DFT results

According to r2SCAN, InSn4Te2 (R-3m, No. 166) has a bulk modulus of 26 GPa.